{"compound": "Ga₃PAs₂", "space_group": "P3m1", "system": "+1.5% (0001) biaxial strain", "method": "DFT (PBE)", "ΔE vs. the undeformed cell [meV/atom]": 4.794, "average in-plane stress (tensile positive) [GPa]": 2.189}
{"compound": "GaInPAs", "space_group": "P3m1", "system": "shear strain of +5.4% between the [11̄00] and [112̄0] directions", "method": "WC", "ΔE vs. the undeformed cell [meV/atom]": 7.189, "tangential stress [GPa]": 1.792}
{"compound": "LuRbSe₂", "space_group": "R3̄m", "system": "shear strain of +6.75% between the [112̄0] and [11̄00] directions", "method": "DFT (PBE)", "ΔE vs. the undeformed cell [meV/atom]": 11.44, "tangential stress [GPa]": 1.809}
{"compound": "Al₅ZrC₆", "space_group": "C2/m", "system": "shear strain of +3% between the [010] and [001] directions", "method": "SevenNet-l3i5 (machine-learned potential)", "ΔE vs. the undeformed cell [meV/atom]": 2.270, "tangential stress [GPa]": 2.276}
{"compound": "Mo₂TiZrSi₄", "space_group": "Pmm2", "system": "uniaxially strained by -2% along [001]", "method": "r2SCAN meta-GGA", "remark": "doubtful", "ΔE vs. the undeformed cell [meV/atom]": 2.794}
{"compound": "BeBrCl", "space_group": "Ima2", "system": "under uniaxial strain of +2% in the [001] direction, other dimensions fixed", "method": "PBE+D3(BJ)", "ΔE vs. the undeformed cell [meV/atom]": 0.234, "uniaxial stress (+ tensile, − compressive) [GPa]": 0.237}
{"compound": "ordered Ge₀.₃Si₀.₇", "space_group": "Cm", "system": "uniaxially strained by -1.6% along [010]", "method": "SevenNet-l3i5 (machine-learned potential)", "ΔE vs. the undeformed cell [meV/atom]": 2.016, "uniaxial stress (+ tensile, − compressive) [GPa]": -1.873}
{"compound": "VNb₂TaO₁₀", "space_group": "Pm", "system": "uniaxially strained by -0.75% along [100]", "method": "r2SCAN+D3(BJ)", "ΔE vs. the undeformed cell [meV/atom]": 0.357, "uniaxial stress (+ tensile, − compressive) [GPa]": -1.357}
{"compound": "wadsleyite (magnesium orthosilicate)", "system": "uniaxially strained by -0.5% along [001]", "method": "PET-OMAD-S (machine-learned potential)", "ΔE vs. the undeformed cell [meV/atom]": 0.162, "uniaxial stress (+ tensile, − compressive) [GPa]": -1.097}
{"compound": "wurtzite InSb", "space_group": "P63mc", "system": "+1% biaxial strain in the (11-20) plane", "method": "MACE-MPA-0 (machine-learned potential)", "ΔE vs. the undeformed cell [meV/atom]": 1.547, "average in-plane stress (tensile positive) [GPa]": 0.689}
{"compound": "BiSbSe2Te", "system": "sheet, +2% biaxial strain in its plane", "method": "DFT (PBE)", "ΔE vs. the undeformed cell [meV/atom]": 5.359, "mean normal membrane stress (tension positive) [N/m]": 1.442}
{"compound": "ordered W₀.₇₅Mo₀.₂₅O₃", "space_group": "Amm2", "system": "uniaxially strained by +2.4% along [010]", "method": "DFT (PBE)", "ΔE vs. the undeformed cell [meV/atom]": 5.168, "uniaxial stress (+ tensile, − compressive) [GPa]": 4.968}
{"compound": "Co₈MoNbTa₂", "space_group": "P3m1", "system": "+2.4% (0001) biaxial strain, out-of-plane dimension fixed", "method": "PET-OMat-S (machine-learned potential)", "ΔE vs. the undeformed cell [meV/atom]": 20.88, "average in-plane stress (tensile positive) [GPa]": 10.53}
{"compound": "CaFCl", "space_group": "P4/nmm", "system": "+0.75% (001) biaxial strain", "method": "optB88-vdW", "ΔE vs. the undeformed cell [meV/atom]": 0.553, "average in-plane stress (tensile positive) [GPa]": 0.656}
{"compound": "BST50 (BaSrTi₂O₆)", "space_group": "Amm2", "system": "uniaxially strained by -0.75% along [001]", "method": "DFT (PBE)", "ΔE vs. the undeformed cell [meV/atom]": 0.168, "uniaxial stress (+ tensile, − compressive) [GPa]": -0.397}
{"compound": "PtSe2", "system": "sheet, +1.5% biaxial strain in its plane", "method": "PBE+SOC", "ΔE vs. the undeformed cell [meV/atom]": 4.810, "mean normal membrane stress (tension positive) [N/m]": 1.264}
{"compound": "ordered Ta₀.₁₂₅Nb₀.₈₇₅N", "space_group": "Fmm2", "system": "uniaxially strained by -2% along [001]", "method": "PET-MAD-S 1.6 (machine-learned potential)", "ΔE vs. the undeformed cell [meV/atom]": 6.085, "uniaxial stress (+ tensile, − compressive) [GPa]": -9.151}
{"compound": "HfTiI8", "space_group": "P2", "system": "+1% uniaxial strain along [010], other dimensions held", "method": "PBE+D3(BJ)", "ΔE vs. the undeformed cell [meV/atom]": 0.160, "uniaxial stress (+ tensile, − compressive) [GPa]": 0.196}
{"compound": "ScY₂NaS₄", "space_group": "C2/m", "system": "uniaxially strained by +1.5% along [010]", "method": "PET-MAD-S 1.6 (machine-learned potential)", "ΔE vs. the undeformed cell [meV/atom]": 1.266, "uniaxial stress (+ tensile, − compressive) [GPa]": 1.284}
{"compound": "ordered ZrS₁.₅Se₀.₅", "system": "two-dimensional structure, biaxial strain ε∥ = +1.6%", "method": "DFT (PBEsol)", "ΔE vs. the undeformed cell [meV/atom]": 6.176, "mean normal membrane stress (tension positive) [N/m]": 1.709}
{"compound": "Re2N3F3", "space_group": "C2", "system": "-0.75% uniaxial strain along [001]", "method": "DFT (PBEsol)", "ΔE vs. the undeformed cell [meV/atom]": 0.378, "uniaxial stress (+ tensile, − compressive) [GPa]": -1.015}
{"compound": "BiGaPd₃S₂", "space_group": "R3̄m", "system": "-3% (101̄0) biaxial strain", "method": "SevenNet-l3i5 (machine-learned potential)", "ΔE vs. the undeformed cell [meV/atom]": 7.228, "average in-plane stress (tensile positive) [GPa]": -2.209}
{"compound": "MgI2", "space_group": "R-3m", "system": "+3% biaxial strain in the (0001) plane", "method": "PET-OMat-S+D3(BJ) (machine-learned potential)", "ΔE vs. the undeformed cell [meV/atom]": 10.55, "average in-plane stress (tensile positive) [GPa]": 1.564}
{"compound": "W₃S₄Se₂", "system": "two-dimensional structure, biaxial strain ε∥ = +1.2%", "method": "DFT (PBEsol)", "ΔE vs. the undeformed cell [meV/atom]": 4.262, "mean normal membrane stress (tension positive) [N/m]": 1.986}
{"compound": "ordered Sn₀.₂₅Ge₀.₅₆₂₅Si₀.₁₈₇₅", "space_group": "Cm", "system": "-2% (100) biaxial strain", "method": "MACE-MPA-0 (machine-learned potential)", "ΔE vs. the undeformed cell [meV/atom]": 7.966, "average in-plane stress (tensile positive) [GPa]": -2.585}
{"compound": "lithium indium oxide (LiInO₂)", "space_group": "I4₁/amd", "system": "-1.2% (001) biaxial strain", "method": "DFT (PBEsol)", "ΔE vs. the undeformed cell [meV/atom]": 2.305, "average in-plane stress (tensile positive) [GPa]": -2.754}
{"compound": "ordered ZnSe₀.₅S₀.₅", "space_group": "P4̄m2", "system": "-1% (001) biaxial strain", "method": "DFT (PBE)", "ΔE vs. the undeformed cell [meV/atom]": 0.912, "average in-plane stress (tensile positive) [GPa]": -0.773}
{"compound": "ordered Cd₀.₅Zn₀.₅Te", "space_group": "P3m1", "system": "+1.6% (0001) biaxial strain", "method": "bond-order (force field)", "ΔE vs. the undeformed cell [meV/atom]": 4.446, "average in-plane stress (tensile positive) [GPa]": 1.368}
{"compound": "rutile GeO2", "space_group": "P42/mnm", "system": "-2% biaxial strain in the (001) plane", "method": "rigid-ion Morse (force field)", "ΔE vs. the undeformed cell [meV/atom]": 12.65, "average in-plane stress (tensile positive) [GPa]": -11.19}
{"compound": "Sr2ZnWO6", "space_group": "P21/c", "system": "+1.5% uniaxial strain along [010], other dimensions held", "method": "DFT (PBEsol)", "ΔE vs. the undeformed cell [meV/atom]": 1.583, "uniaxial stress (+ tensile, − compressive) [GPa]": 3.032}
{"compound": "TiV2NbO8", "space_group": "Cmmm", "system": "+2.4% biaxial strain in the (100) plane", "method": "r2SCAN meta-GGA", "remark": "doubtful", "ΔE vs. the undeformed cell [meV/atom]": 21.51}
{"compound": "ordered Sn₀.₂₅Ge₀.₇₅O₂", "space_group": "Cmmm", "system": "under uniaxial strain of +2.4% in the [010] direction, other dimensions fixed", "method": "PET-OMat-S (machine-learned potential)", "ΔE vs. the undeformed cell [meV/atom]": 6.803, "uniaxial stress (+ tensile, − compressive) [GPa]": 8.322}